First-principles data

HISS predicts that an O vacancy with added NH near the interface of monoclinic HfO2(001) on amorphous SiO2 (within non-crystalline SiO2, 2.0 Å from interface no. 1) (remark: one site in one model; not checked against measurements) has a binding energy (positive if bound) relative to a free NH radical (charge +2 before and after) of 1.48 eV, a binding energy (positive if bound) relative to a free NH radical (charge +1 before and after) of 4.38 eV and a binding energy (positive if bound) relative to a free NH radical (Fermi level at mid-gap of monoclinic HfO2) of 3.30 eV.